tetragonal BAsO4(100) with a cubic ZnSe(110) overlayer / r2SCAN+rVV10 with HSE06 band edges / valence band offset Ev(ZnSe) − Ev(BAsO4) 5.34 eV / conduction band offset Ec(ZnSe) − Ec(BAsO4) 0.939 eV